Simulation summary

| formula | space group | theory | result |
|---|---|---|---|
| Cs2GeBr6 | Fm-3m, no. 225 | HISS+SOC | mean electron effective mass 0.50 electron masses |
| Rh2ScSi2 | I4/mmm, no. 139 | LDA | formation energy -1.1 eV per atom |